Calculated properties

With DFT (r2SCAN), we obtain for TiTcGa (space group I4mm) a mean Bader charge (Ti) of 1.31 e, a mean Bader charge (Tc) of -1.02 e and a mean Bader charge (Ga) of -0.28 e.